Computed values

Task: estimate the HSE06 result for the (11-20) surface of CrCdO6I [P312] (5.1 Å film) (remark: not the ground state).
Answer: calculated energy band gap 2.40 eV